Relaxed structures from a DFT study of As substituting for Si at the coincidence interface of Si-terminated NiSi2(111) with Ta-terminated WC-type TaN(0001)

They can include metastable forms and reference structures, such as a clean host or a free molecule. Learned potentials proposed many of the starting structures, and made any amorphous part.

A periodic cell (AsN36Ni35Si69Ta48), relaxed in r2SCAN with the first 45 atoms held:
189
Lattice="9.52 3.2978 0 -7.616 6.5957 0 0 0 26.9676" pbc="T T T"
Si 3.81 4.396 0.139
N -1.902 5.495 21.661
N 4.791 1.666 21.769
N 1.925 2.19 21.811
N -0.964 2.732 21.757
N 6.663 3.867 21.811
N 0.955 4.912 21.769
N -4.764 6.065 21.757
N -7.614 6.595 21.839
N 5.684 6.611 21.769
N 2.842 7.132 21.811
N 0.023 7.69 21.757
N 3.81 4.396 21.869
Ta -2.245 3.911 23.131
Ta -0.358 5.991 23.131
Ta -3.103 6.585 23.131
Ta 6.404 2.234 23.228
Ta 0.64 3.231 23.228
Ta 4.386 7.724 23.228
Ta -1.256 1.156 23.312
Ta -5.983 7.106 23.312
Ta 1.533 8.225 23.312
Ta 3.572 2.708 23.351
Ta 5.392 5.034 23.351
Ta 2.467 5.447 23.351
Si -1.953 3.098 25.421
Si 5.538 3.337 25.393
Si 2.029 3.43 25.393
Si 3.864 6.422 25.393
Si -7.614 6.595 25.382
Si -3.953 6.738 25.421
Si 0.2 6.65 25.421
Ni -1.902 5.495 25.767
Ni 0.037 2.178 26.053
Ni -5.744 5.476 26.053
Ni 0.002 8.833 26.053
Ni 3.757 2.24 26.371
Ni 5.704 5.428 26.371
Ni 1.97 5.52 26.371
Si -3.798 4.416 26.811
Si -0.019 4.393 26.811
Si -1.889 7.677 26.811
Si 1.878 1.098 26.934
Si 7.633 4.372 26.934
Si 1.92 7.719 26.934
Si -1.903 5.496 1.297
Si -0.002 2.192 1.436
Si -5.715 5.501 1.436
Si 0.008 8.793 1.436
Si 3.804 2.216 1.628
Si 1.924 5.491 1.628
Si 5.7 5.482 1.627
Ni -3.804 4.449 2.232
Ni -0.047 4.372 2.234
Ni -1.857 7.666 2.233
Ni 1.87 1.079 2.301
Ni 7.652 4.376 2.3
Ni 1.906 7.734 2.301
Ni 3.81 4.396 2.448
Si -1.93 3.298 3.046
Si -3.792 6.619 3.045
Si 0.015 6.571 3.047
Si 1.877 3.291 3.071
Si 5.734 3.276 3.07
Si -7.615 6.595 3.114
Si 3.819 6.624 3.07
Si 1.895 1.095 4.628
Si -3.81 4.44 4.583
Si -0.033 4.372 4.585
Si 7.627 4.39 4.627
Si -1.862 7.677 4.585
Si 1.907 7.707 4.628
Si 3.81 4.397 4.699
Ni -1.96 3.294 5.379
Ni 1.888 3.298 5.39
Ni 5.723 3.282 5.389
Ni 0.034 6.548 5.38
Ni -3.781 6.647 5.378
Ni 3.819 6.612 5.389
Ni 0.001 0 5.457
Si -0.025 2.232 6.147
Si -5.668 5.505 6.146
Si -0.013 8.754 6.148
Si 3.807 2.225 6.212
Si -1.902 5.496 6.177
Si 1.931 5.487 6.213
Si 5.693 5.48 6.213
Si 0.001 0 7.749
Si -1.94 3.318 7.732
Si 1.9 3.325 7.734
Si 5.692 3.28 7.735
Si -3.769 6.618 7.732
Si 0.003 6.553 7.733
Si 3.836 6.587 7.735
Ni -0.011 2.269 8.423
Ni -5.644 5.474 8.421
Ni -0.053 8.748 8.424
Ni -1.903 5.496 8.472
Ni 3.805 2.238 8.557
Ni 1.943 5.481 8.559
Ni 5.681 5.472 8.559
Si 1.881 1.083 9.159
Si 7.645 4.385 9.161
Si 1.904 7.725 9.159
Si -3.705 4.396 9.435
Si -0.048 4.487 9.436
Si -1.956 7.607 9.437
Si 3.809 4.396 9.454
Si 0.018 2.306 10.715
Si -5.626 5.426 10.715
Si -0.103 8.753 10.717
Si 3.792 2.221 10.923
Si 1.934 5.498 10.924
Si 5.7 5.468 10.924
Ni 1.82 1.067 11.38
Ni 7.685 4.338 11.381
Ni 1.92 7.783 11.38
Ni -3.819 4.285 11.821
Ni 0.102 4.441 11.822
Ni -1.995 7.757 11.824
Ni 3.808 4.397 11.899
Si -1.706 3.009 12.373
Si 1.931 3.128 12.438
Si 5.843 3.402 12.438
Si -4.156 6.567 12.374
Si 3.65 6.657 12.438
Si 0.15 6.912 12.374
As 1.904 9.892 12.441
Si -1.902 5.494 12.47
Ta 1.626 0.604 14.451
Ta 8.186 4.401 14.451
Ta 1.616 8.184 14.451
Ta 3.537 2.781 14.552
Ta 0.582 3.308 14.583
Ta -2.296 3.863 14.625
Ta -5.039 4.438 14.583
Ta 5.346 4.968 14.553
Ta 2.545 5.44 14.553
Ta -0.293 5.97 14.625
Ta -3.118 6.652 14.625
Ta -1.251 8.741 14.583
N -7.614 6.595 15.919
N 1.912 2.22 15.986
N -0.986 2.726 16.018
N 6.644 3.84 15.986
N 3.81 4.396 16.03
N -4.759 6.087 16.018
N 2.874 7.128 15.985
N 0.038 7.674 16.017
N 4.773 1.67 16.057
N 0.968 4.925 16.058
N -1.902 5.496 16.076
N 5.689 6.593 16.058
Ta 1.582 0.556 17.425
Ta 8.249 4.387 17.425
Ta 1.598 8.246 17.425
Ta 3.491 2.751 17.464
Ta 0.633 3.286 17.457
Ta -2.227 3.84 17.47
Ta -5.083 4.405 17.457
Ta 5.394 4.943 17.464
Ta 2.544 5.495 17.464
Ta -0.307 6.043 17.469
Ta -3.174 6.604 17.47
Ta -1.257 8.795 17.457
N 4.764 1.663 18.904
N 1.909 2.193 18.903
N -0.95 2.731 18.893
N 6.669 3.852 18.903
N 3.81 4.396 18.92
N 0.966 4.936 18.904
N -1.902 5.495 18.888
N -4.773 6.054 18.893
N -7.614 6.595 18.888
N 5.699 6.589 18.903
N 2.852 7.145 18.903
N 0.016 7.703 18.893
Ta 6.358 2.209 20.349
Ta 0.642 3.283 20.349
Ta -2.228 3.837 20.316
Ta -0.303 6.043 20.317
Ta -3.176 6.607 20.317
Ta 4.429 7.697 20.349
Ta 1.585 0.552 20.359
Ta 3.497 2.753 20.381
Ta 8.251 4.391 20.359
Ta 5.389 4.947 20.381
Ta 2.543 5.488 20.381
Ta 1.594 8.245 20.359

A periodic cell (AsN36Ni35Si69Ta48), relaxed in r2SCAN with the first 45 atoms held:
189
Lattice="9.52 3.2978 0 -7.616 6.5957 0 0 0 26.9676" pbc="T T T"
Si 3.81 4.396 0.139
N -1.902 5.495 21.661
N 4.791 1.666 21.769
N 1.925 2.19 21.811
N -0.964 2.732 21.757
N 6.663 3.867 21.811
N 0.955 4.912 21.769
N -4.764 6.065 21.757
N -7.614 6.595 21.839
N 5.684 6.611 21.769
N 2.842 7.132 21.811
N 0.023 7.69 21.757
N 3.81 4.396 21.869
Ta -2.245 3.911 23.131
Ta -0.358 5.991 23.131
Ta -3.103 6.585 23.131
Ta 6.404 2.234 23.228
Ta 0.64 3.231 23.228
Ta 4.386 7.724 23.228
Ta -1.256 1.156 23.312
Ta -5.983 7.106 23.312
Ta 1.533 8.225 23.312
Ta 3.572 2.708 23.351
Ta 5.392 5.034 23.351
Ta 2.467 5.447 23.351
Si -1.953 3.098 25.421
Si 5.538 3.337 25.393
Si 2.029 3.43 25.393
Si 3.864 6.422 25.393
Si -7.614 6.595 25.382
Si -3.953 6.738 25.421
Si 0.2 6.65 25.421
Ni -1.902 5.495 25.767
Ni 0.037 2.178 26.053
Ni -5.744 5.476 26.053
Ni 0.002 8.833 26.053
Ni 3.757 2.24 26.371
Ni 5.704 5.428 26.371
Ni 1.97 5.52 26.371
Si -3.798 4.416 26.811
Si -0.019 4.393 26.811
Si -1.889 7.677 26.811
Si 1.878 1.098 26.934
Si 7.633 4.372 26.934
Si 1.92 7.719 26.934
Si -1.906 5.495 1.294
Si -0.004 2.191 1.438
Si -5.72 5.498 1.438
Si 0.001 8.792 1.438
Si 3.8 2.213 1.627
Si 1.918 5.487 1.626
Si 5.696 5.481 1.627
Ni -3.807 4.449 2.229
Ni -0.052 4.371 2.235
Ni -1.865 7.661 2.235
Ni 1.868 1.075 2.301
Ni 7.647 4.377 2.3
Ni 1.897 7.727 2.298
Ni 3.805 4.394 2.447
Si -1.936 3.298 3.048
Si 1.872 3.287 3.065
Si 5.73 3.272 3.065
Si -3.797 6.614 3.053
Si 0.006 6.567 3.052
Si 3.814 6.623 3.061
Si 1.9 9.887 3.105
Si 1.885 1.086 4.627
Si -3.818 4.437 4.582
Si -0.044 4.37 4.587
Si 7.618 4.387 4.626
Si -1.877 7.668 4.588
Si 1.894 7.695 4.624
Si 3.8 4.392 4.697
Ni -1.97 3.293 5.386
Ni 1.875 3.291 5.378
Ni 5.715 3.273 5.379
Ni 0.017 6.544 5.392
Ni -3.796 6.637 5.395
Ni 3.813 6.612 5.373
Ni 1.893 9.878 5.436
Si -0.036 2.214 6.128
Si 3.794 2.222 6.207
Si -5.689 5.496 6.154
Si -1.916 5.491 6.194
Si 1.925 5.483 6.197
Si 5.679 5.473 6.204
Si -0.022 8.752 6.153
Si -1.96 3.317 7.743
Si 1.883 3.319 7.722
Si 5.674 3.274 7.725
Si -0.015 6.545 7.749
Si 3.825 6.584 7.719
Si 1.885 9.874 7.732
Si -3.788 6.605 7.752
Ni -0.026 2.232 8.389
Ni -5.684 5.463 8.436
Ni -0.063 8.757 8.432
Ni 3.784 2.243 8.542
Ni -1.919 5.491 8.496
Ni 1.946 5.476 8.521
Ni 5.658 5.461 8.536
Si 1.873 1.073 9.154
Si 7.616 4.399 9.168
Si 1.874 7.698 9.181
Si -3.757 4.385 9.441
Si -0.03 4.436 9.394
Si -1.972 7.628 9.442
Si 3.795 4.399 9.487
Si 0.003 2.181 10.66
Si -5.729 5.437 10.733
Si -0.092 8.796 10.704
Si 3.756 2.208 10.908
Si 1.916 5.489 10.908
Si 5.685 5.481 10.925
Ni 1.8 1.041 11.374
Ni 7.654 4.343 11.395
Ni 1.854 7.762 11.406
Ni 0.197 4.245 11.7
Ni -3.987 4.297 11.791
Ni -2.03 7.835 11.827
Ni 3.798 4.384 11.932
Si 9.505 3.293 12.345
As -1.831 5.415 12.324
Si 1.952 3.061 12.45
Si 5.834 3.415 12.434
Si 3.591 6.648 12.44
Si -4.291 6.508 12.451
Si -1.366 2.837 12.574
Si 0.062 7.308 12.602
Ta 1.615 0.607 14.451
Ta 3.545 2.778 14.55
Ta 8.213 4.374 14.486
Ta 5.362 4.973 14.546
Ta 1.63 8.216 14.474
Ta 0.582 3.294 14.582
Ta -2.304 3.877 14.603
Ta -5.044 4.447 14.568
Ta 2.539 5.449 14.555
Ta -0.296 5.956 14.618
Ta -3.11 6.657 14.609
Ta -1.239 8.755 14.591
N -7.608 6.596 15.942
N 1.919 2.222 15.989
N -0.984 2.727 16.011
N 6.639 3.847 16.003
N 3.813 4.4 16.022
N -4.755 6.091 16.004
N 2.88 7.125 15.993
N 0.039 7.676 16.015
N 4.771 1.664 16.057
N 0.97 4.931 16.06
N -1.904 5.495 16.072
N 5.692 6.596 16.051
Ta 1.586 0.557 17.427
Ta 8.25 4.389 17.434
Ta 1.6 8.246 17.432
Ta 3.493 2.753 17.463
Ta 0.636 3.289 17.457
Ta -2.226 3.841 17.465
Ta -5.08 4.405 17.454
Ta 5.394 4.944 17.463
Ta 2.548 5.496 17.464
Ta -0.303 6.042 17.467
Ta -3.173 6.604 17.465
Ta -1.258 8.795 17.461
N 4.764 1.663 18.904
N 1.911 2.194 18.904
N -0.949 2.733 18.894
N 6.668 3.852 18.906
N 3.811 4.397 18.921
N 0.966 4.938 18.905
N -1.902 5.495 18.885
N -4.77 6.054 18.892
N -7.612 6.596 18.893
N 5.701 6.59 18.902
N 2.855 7.144 18.904
N 0.017 7.702 18.895
Ta 6.359 2.209 20.35
Ta 0.643 3.283 20.349
Ta -2.227 3.838 20.315
Ta -0.303 6.043 20.316
Ta -3.175 6.606 20.315
Ta 4.431 7.697 20.348
Ta 1.586 0.553 20.36
Ta 3.498 2.754 20.381
Ta 8.252 4.392 20.361
Ta 5.389 4.948 20.381
Ta 2.544 5.489 20.381
Ta 1.595 8.245 20.361

A periodic cell (AsN36Ni35Si69Ta48), relaxed in r2SCAN with the first 45 atoms held:
189
Lattice="9.52 3.2978 0 -7.616 6.5957 0 0 0 26.9676" pbc="T T T"
Si 3.81 4.396 0.139
N -1.902 5.495 21.661
N 4.791 1.666 21.769
N 1.925 2.19 21.811
N -0.964 2.732 21.757
N 6.663 3.867 21.811
N 0.955 4.912 21.769
N -4.764 6.065 21.757
N -7.614 6.595 21.839
N 5.684 6.611 21.769
N 2.842 7.132 21.811
N 0.023 7.69 21.757
N 3.81 4.396 21.869
Ta -2.245 3.911 23.131
Ta -0.358 5.991 23.131
Ta -3.103 6.585 23.131
Ta 6.404 2.234 23.228
Ta 0.64 3.231 23.228
Ta 4.386 7.724 23.228
Ta -1.256 1.156 23.312
Ta -5.983 7.106 23.312
Ta 1.533 8.225 23.312
Ta 3.572 2.708 23.351
Ta 5.392 5.034 23.351
Ta 2.467 5.447 23.351
Si -1.953 3.098 25.421
Si 5.538 3.337 25.393
Si 2.029 3.43 25.393
Si 3.864 6.422 25.393
Si -7.614 6.595 25.382
Si -3.953 6.738 25.421
Si 0.2 6.65 25.421
Ni -1.902 5.495 25.767
Ni 0.037 2.178 26.053
Ni -5.744 5.476 26.053
Ni 0.002 8.833 26.053
Ni 3.757 2.24 26.371
Ni 5.704 5.428 26.371
Ni 1.97 5.52 26.371
Si -3.798 4.416 26.811
Si -0.019 4.393 26.811
Si -1.889 7.677 26.811
Si 1.878 1.098 26.934
Si 7.633 4.372 26.934
Si 1.92 7.719 26.934
Si -1.904 5.49 1.295
Si -0.001 2.187 1.436
Si -5.716 5.493 1.435
Si 0.006 8.786 1.435
Si 3.802 2.208 1.627
Si 1.922 5.483 1.627
Si 5.7 5.472 1.626
Ni -3.804 4.439 2.223
Ni -0.048 4.367 2.234
Ni -1.862 7.657 2.232
Ni 1.87 1.069 2.301
Ni 7.655 4.368 2.297
Ni 1.902 7.725 2.3
Ni 3.809 4.388 2.449
Si -1.932 3.288 3.042
Si -3.793 6.604 3.042
Si 0.011 6.563 3.046
Si 1.875 3.28 3.065
Si 5.737 3.266 3.064
Si 3.818 6.617 3.063
Si 1.905 9.881 3.115
Si 1.893 1.072 4.628
Si -3.811 4.42 4.574
Si -0.036 4.359 4.584
Si 7.631 4.372 4.623
Si -1.868 7.66 4.583
Si 1.902 7.688 4.626
Si 3.809 4.379 4.698
Ni -1.962 3.275 5.373
Ni 1.882 3.277 5.38
Ni 5.73 3.264 5.378
Ni 0.024 6.537 5.381
Ni -3.785 6.616 5.375
Ni 3.819 6.599 5.379
Ni 1.905 9.868 5.457
Si -0.031 2.208 6.138
Si 3.809 2.2 6.184
Si -5.671 5.483 6.158
Si -1.905 5.472 6.18
Si 1.927 5.469 6.19
Si 5.689 5.462 6.204
Si -0.013 8.738 6.161
Si -1.95 3.289 7.727
Si 1.892 3.294 7.72
Si 5.699 3.257 7.722
Si -0.004 6.529 7.734
Si -3.766 6.579 7.729
Si 3.832 6.572 7.723
Si 1.901 9.86 7.752
Ni -0.022 2.227 8.408
Ni -5.65 5.449 8.446
Ni 3.813 2.204 8.503
Ni 5.667 5.449 8.546
Ni -1.899 5.458 8.479
Ni 1.941 5.457 8.515
Ni -0.051 8.728 8.451
Si 1.888 1.07 9.147
Si 7.621 4.365 9.164
Si 1.901 7.688 9.162
Si -3.719 4.372 9.447
Si -0.032 4.429 9.421
Si 3.794 4.36 9.43
Si -1.934 7.576 9.432
Si -0.031 2.174 10.689
Si -5.67 5.415 10.749
Si 3.838 2.149 10.835
Si -0.074 8.754 10.761
Si 1.916 5.516 10.865
Si 5.68 5.453 10.911
Ni 1.822 1.018 11.365
Ni 7.643 4.32 11.39
Ni 1.909 7.773 11.383
Ni -3.841 4.256 11.831
Ni 0.106 4.396 11.769
Ni 3.792 4.383 11.837
Ni -1.979 7.727 11.83
Si 1.883 9.877 12.334
Si -1.695 2.982 12.372
Si 5.817 3.375 12.429
Si -4.166 6.517 12.374
Si 3.621 6.637 12.442
Si 0.173 6.875 12.374
As 1.954 3.006 12.543
Si -1.894 5.464 12.47
Ta 1.613 0.604 14.425
Ta 8.201 4.39 14.428
Ta 1.619 8.199 14.429
Ta 5.347 4.966 14.548
Ta 3.559 2.79 14.587
Ta 0.563 3.328 14.607
Ta -2.294 3.86 14.621
Ta -5.037 4.439 14.579
Ta 2.546 5.454 14.581
Ta -0.293 5.98 14.631
Ta -3.122 6.652 14.62
Ta -1.25 8.745 14.586
N 0.004 0.002 15.909
N 1.909 2.223 15.987
N -0.982 2.731 16.022
N 6.648 3.843 15.982
N 3.815 4.408 16.046
N -4.76 6.088 16.011
N 2.874 7.135 15.985
N 0.037 7.679 16.019
N 4.774 1.672 16.063
N 0.969 4.934 16.072
N -1.906 5.498 16.075
N 5.69 6.595 16.056
Ta 1.582 0.559 17.42
Ta 8.251 4.389 17.421
Ta 1.599 8.25 17.421
Ta 6.361 2.203 17.458
Ta 3.492 2.754 17.473
Ta 0.633 3.29 17.465
Ta -2.227 3.843 17.469
Ta -5.082 4.408 17.455
Ta 5.397 4.946 17.466
Ta 2.545 5.499 17.473
Ta -0.308 6.047 17.473
Ta -3.175 6.606 17.468
N 0.002 0.001 18.886
N 4.765 1.664 18.906
N 1.908 2.193 18.905
N -0.951 2.732 18.894
N 6.671 3.854 18.903
N 3.811 4.399 18.925
N 0.966 4.939 18.908
N -1.903 5.497 18.889
N -4.773 6.056 18.892
N 5.7 6.592 18.904
N 2.852 7.149 18.904
N 0.017 7.705 18.894
Ta 6.359 2.211 20.349
Ta -2.228 3.838 20.316
Ta -0.303 6.045 20.318
Ta -3.176 6.607 20.317
Ta 4.43 7.698 20.349
Ta 1.585 0.553 20.358
Ta 3.498 2.754 20.384
Ta 0.642 3.283 20.351
Ta 8.252 4.392 20.358
Ta 5.39 4.948 20.382
Ta 2.544 5.49 20.384
Ta 1.594 8.247 20.358

A periodic cell (AsN36Ni35Si69Ta48), relaxed in r2SCAN with the first 45 atoms held:
189
Lattice="9.52 3.2978 0 -7.616 6.5957 0 0 0 26.9676" pbc="T T T"
Si 3.81 4.396 0.139
N -1.902 5.495 21.661
N 4.791 1.666 21.769
N 1.925 2.19 21.811
N -0.964 2.732 21.757
N 6.663 3.867 21.811
N 0.955 4.912 21.769
N -4.764 6.065 21.757
N -7.614 6.595 21.839
N 5.684 6.611 21.769
N 2.842 7.132 21.811
N 0.023 7.69 21.757
N 3.81 4.396 21.869
Ta -2.245 3.911 23.131
Ta -0.358 5.991 23.131
Ta -3.103 6.585 23.131
Ta 6.404 2.234 23.228
Ta 0.64 3.231 23.228
Ta 4.386 7.724 23.228
Ta -1.256 1.156 23.312
Ta -5.983 7.106 23.312
Ta 1.533 8.225 23.312
Ta 3.572 2.708 23.351
Ta 5.392 5.034 23.351
Ta 2.467 5.447 23.351
Si -1.953 3.098 25.421
Si 5.538 3.337 25.393
Si 2.029 3.43 25.393
Si 3.864 6.422 25.393
Si -7.614 6.595 25.382
Si -3.953 6.738 25.421
Si 0.2 6.65 25.421
Ni -1.902 5.495 25.767
Ni 0.037 2.178 26.053
Ni -5.744 5.476 26.053
Ni 0.002 8.833 26.053
Ni 3.757 2.24 26.371
Ni 5.704 5.428 26.371
Ni 1.97 5.52 26.371
Si -3.798 4.416 26.811
Si -0.019 4.393 26.811
Si -1.889 7.677 26.811
Si 1.878 1.098 26.934
Si 7.633 4.372 26.934
Si 1.92 7.719 26.934
Si -1.904 5.504 1.296
Si -0.003 2.204 1.438
Si -5.717 5.509 1.437
Si 0.005 8.802 1.437
Si 3.802 2.224 1.629
Si 1.923 5.5 1.628
Si 5.699 5.493 1.627
Ni -0.047 4.387 2.238
Ni -3.806 4.461 2.232
Ni -1.861 7.673 2.235
Ni 1.868 1.088 2.302
Ni 7.65 4.389 2.299
Ni 1.902 7.744 2.299
Ni 3.811 4.407 2.449
Si -1.932 3.312 3.046
Si -0.003 0.01 3.113
Si 1.876 3.302 3.067
Si 5.735 3.285 3.068
Si -3.794 6.63 3.051
Si 0.013 6.586 3.056
Si 3.815 6.637 3.068
Si 1.891 1.111 4.629
Si -0.034 4.399 4.59
Si 7.623 4.413 4.626
Si -3.814 4.461 4.586
Si -1.867 7.693 4.588
Si 1.903 7.728 4.627
Si 3.81 4.418 4.7
Ni -1.962 3.32 5.379
Ni 1.887 3.319 5.379
Ni 5.726 3.297 5.383
Ni 0.032 6.58 5.397
Ni 3.814 6.636 5.384
Ni -3.787 6.666 5.388
Ni -0.009 0.019 5.453
Si -0.027 2.253 6.134
Si 3.806 2.248 6.211
Si -5.679 5.528 6.151
Si -1.904 5.522 6.186
Si 1.929 5.507 6.211
Si 5.689 5.502 6.201
Si -0.017 8.784 6.178
Si -0.008 0.028 7.749
Si 5.694 3.309 7.731
Si -1.947 3.356 7.736
Si 1.905 3.353 7.723
Si -3.768 6.644 7.747
Si 3.83 6.622 7.73
Si 0.002 6.595 7.753
Ni -0.007 2.291 8.398
Ni -5.665 5.508 8.43
Ni -1.897 5.532 8.478
Ni 5.672 5.504 8.524
Ni -0.051 8.801 8.473
Ni 3.81 2.275 8.552
Ni 1.946 5.501 8.55
Si 1.896 1.114 9.154
Si 7.628 4.449 9.178
Si 1.899 7.743 9.171
Si -3.724 4.44 9.433
Si -0.047 4.508 9.449
Si 3.822 4.433 9.468
Si -1.952 7.651 9.463
Si 0.047 2.259 10.649
Si -5.737 5.513 10.728
Si -0.086 8.835 10.777
Si 3.787 2.26 10.919
Si 1.944 5.54 10.907
Si 5.68 5.535 10.911
Ni 1.806 1.121 11.386
Ni 7.687 4.401 11.4
Ni 1.868 7.797 11.391
Ni -3.969 4.403 11.733
Ni 0.15 4.529 11.827
Ni 3.804 4.432 11.916
Ni -2.01 7.833 11.858
Si 1.916 9.881 12.341
Si 1.944 3.175 12.423
Si 5.849 3.456 12.437
Si -1.968 5.516 12.388
Si -4.199 6.612 12.381
Si 3.614 6.702 12.433
Si 0.097 6.97 12.396
As -1.305 2.912 12.643
Ta 1.623 0.588 14.447
Ta 1.623 8.176 14.428
Ta 3.539 2.774 14.54
Ta 8.225 4.351 14.482
Ta 2.542 5.436 14.54
Ta 0.591 3.286 14.59
Ta -2.327 3.884 14.63
Ta -5.041 4.438 14.582
Ta 5.357 4.963 14.562
Ta -0.299 5.966 14.625
Ta -3.121 6.65 14.612
Ta -1.248 8.74 14.574
N 1.91 9.883 15.926
N 1.92 2.212 15.987
N -0.981 2.723 16.017
N 6.643 3.834 15.995
N 3.81 4.394 16.022
N -4.759 6.085 16.015
N 2.875 7.123 15.979
N 0.035 7.667 16.008
N 4.776 1.666 16.051
N 0.967 4.928 16.057
N -1.904 5.49 16.076
N 5.689 6.588 16.065
Ta 1.584 0.552 17.425
Ta 8.25 4.383 17.431
Ta 1.597 8.241 17.421
Ta 3.492 2.748 17.461
Ta 0.634 3.284 17.457
Ta -2.228 3.836 17.473
Ta 5.394 4.938 17.466
Ta 2.545 5.492 17.461
Ta -0.306 6.039 17.467
Ta -3.174 6.6 17.468
Ta 4.436 7.699 17.457
Ta -1.257 8.79 17.455
N 4.764 1.661 18.901
N 1.91 2.19 18.902
N -0.949 2.728 18.894
N 6.668 3.849 18.905
N 3.809 4.394 18.919
N 0.966 4.934 18.903
N -1.902 5.494 18.888
N -4.772 6.051 18.893
N 5.699 6.587 18.905
N 2.852 7.142 18.901
N 0.017 7.699 18.891
N 1.907 9.889 18.889
Ta 6.358 2.208 20.348
Ta 0.643 3.281 20.349
Ta -2.227 3.836 20.317
Ta -0.303 6.042 20.316
Ta -3.175 6.605 20.316
Ta 4.429 7.695 20.349
Ta 1.585 0.551 20.359
Ta 3.498 2.752 20.38
Ta 8.251 4.389 20.36
Ta 5.389 4.946 20.382
Ta 2.544 5.487 20.38
Ta 1.594 8.244 20.358
